Simulation summary

formula  system  method  remark  result
clean (111) surface of copper  reaction Mn(EtCp)2 → Mn(EtCp)* + EtCp* (Mn(EtCp)2 = bis(ethylcyclopentadienyl)manganese), cell footprint 0.88 nm²  optB88-vdW//r2SCAN+rVV10  r2SCAN+rVV10 missed its lab check on barriers; crowded by its periodic images; the gas's spin state is unsure  transition-state energy (relative to the separated reactants) -1.46 eV
α-cristobalite SiO2(101) with 4.9 Q³ silanols per nm²  reaction O-H* + Hf(NEtMe)4 → O-Hf(NEtMe)3* + HNEtMe (Hf(NEtMe)4 = tetrakis(ethylmethylamido)hafnium), surface cell area 1.63 nm², p = 10 Pa  transition-state theory on ωB97M-V//r2SCAN+rVV10  r2SCAN+rVV10 missed its lab check on sticking probabilities; an upper limit; no saddle was found  log10 of the net rate per site in s⁻¹, ignoring competing reactions (150 °C) 4.1; log10 of the net rate per site in s⁻¹, ignoring competing reactions (250 °C) 4.1; log10 of the net rate per site in s⁻¹, ignoring competing reactions (350 °C) 4.0; log10 of the net rate per site in s⁻¹, ignoring competing reactions (450 °C) 4.0
clean (10-10) surface of ruthenium  reaction Hf(NMe2)4 → C8H23HfN4* + H* (by C-H scission; Hf(NMe2)4 = tetrakis(dimethylamido)hafnium) at a full inhibitor layer of (dimethylamino)trimethylsilane (bound by SiMe3(NMe2) → SiC5H14N* + ½ H2; 2.2 per nm²), less one molecule per cell,, cell footprint 0.92 nm²  optB88-vdW//r2SCAN+rVV10  not checked against measurements; its electronic state is in doubt; r2SCAN+rVV10's magnetism here may be an artefact  transition-state energy (relative to the separated reactants) -0.86 eV; shift of the transition-state energy by the inhibitor (inhibited less uninhibited surface, each at its best site) 2.94 eV; reaction energy (from the separated reactants to the adsorbed products) -1.69 eV
bare amorphous HfO2  reaction Mo(PhEt)2 → Mo(PhEt)* + PhEt (Mo(PhEt)2 = bis(ethylbenzene)molybdenum), 1.19 nm² cell, gas at 10 Pa  transition-state theory on HSE06-D3(BJ)//r2SCAN+rVV10  r2SCAN+rVV10 missed its lab check on sticking probabilities; a higher saddle may lie on the way; a lower path may exist; an unconfirmed saddle; an upper limit; one patch of a glass that a learned potential made  log10 of the reaction probability per collision (250 °C) -7.9
amorphous Al2O3 with 7.2 OH per nm²  reaction MoF6 → MoF5* + F* at a full inhibitor layer of butylphosphonic acid (bound by BuPO3H2 + OH* → PC4H10O3* + H2O; 5.4 per nm²), 1.11 nm² cell  r2SCAN+rVV10  not checked against measurements; from a constrained structure, not a true saddle; one patch of a glass that a learned potential made; the reference layer relaxed to a lower form; the slab has a lower form  shift of the transition-state energy by the inhibitor (inhibited less uninhibited surface, each at its best site) 6.00 eV
clean (110) surface of tungsten  reaction SiH(NMe2)3 → Si(NMe2)3* + H* (SiH(NMe2)3 = tris(dimethylamino)silane) at a full inhibitor layer of aniline (bound by aniline → C6H6N* + ½ H2; 2.7 per nm²), less one molecule per cell,, cell footprint 1.48 nm²  r2SCAN+rVV10  -  Bader charge of the reacting W atom at the transition state 0.06 e; Bader charge of the reacting Si atom at the transition state 2.77 e; Bader charge of the reacting H atom at the transition state -0.66 e
bare TiN(100)  tricarbonyl(1,3-cyclohexadiene)ruthenium adsorbed on a full inhibitor layer of ethanol (bound by EtOH → C2H5O* + ½ H2; 6.7 per nm²), 1.78 nm² cell  r2SCAN+rVV10  its electronic state is in doubt  shortest distance from the molecule's H to an inhibitor's H 2.18 Å; height of the precursor's Ru above the undisturbed layer's top heavy atom 3.4 Å; net Bader charge of the adsorbed molecule -0.01 e